Computed values

SiH(NMe2)3 adsorbed on α-cristobalite SiO2(101) with 4.9 single silanols per nm², coverage 0.61 per nm², intact / r²SCAN+rVV10 / Bader charge on the adsorbate (net, positive for electron loss): 0.11 e / vacuum energy level shift on adsorption: -0.54 eV